Simulation summary

PBE0-D3(BJ) predicts that the gas-phase reaction Cr(iPr-amd)3 → Cr(iPr-amd)2 + iPr-amd (iPr-amd: N,N'-diisopropylacetamidinato) (remark: not checked against measurements) has a bond-breaking enthalpy at 298 K of 274.5 kJ/mol and a ΔS of reaction at T = 298 K and p = 1 bar of 256 J/(mol K).